{"compound": "Si(001)/SiO2 interface, model 3", "system": "Si dangling bond (backed by three Si, a centre of the Pb family) near the interface, 0.9 Å into the Si from interface 1, total charge 0, reaction: Si-H + HCl → Si-Cl + H2", "method": "DFT-r2SCAN", "remark": "one path at one site in one model; not checked against measurements", "IS energy vs. isolated neutral passivated site + HCl(g) [eV]": 0.51, "energy at the top of the reaction barrier, taking the isolated uncharged passivated site plus HCl in vacuum as zero [eV]": 1.38, "energy of the final state with respect to the neutral passivated site alone and a free HCl molecule [eV]": -0.30, "total-energy change from separated reactants to separated products [eV]": -0.59}